DFT results

rev-vdW-DF2 with HSE06 band edges run on rhombohedral BaTiO₃ (R3m, No. 160), Ag interstitial defect, Δμ_i = 0 for all elements, relative to the elemental phases (remark: a lower state may be missing; not checked against measurements) finished: formation energy with Fermi level in mid gap = 5.38 eV, most stable charge with Fermi level in mid gap = 1 e